amorphous InGaZnO4 of low density (5.24 g/cm³), Ga atom (bonded to 4 O; 1.90 Å from the defect) at an O vacancy (charge +2; the missing O was bonded to 1 In and 2 Ga; nearest metals Ga at 1.9 Å, Ga at 2.0 Å, In at 2.6 Å, In at 3.0 Å and Zn at 3.5 Å); r²SCAN (remark: such values missed their lab check; a learned potential made the glass); C_Q(⁷¹Ga) 24.6 MHz; asymmetry ηQ of the quadrupole coupling tensor 0.65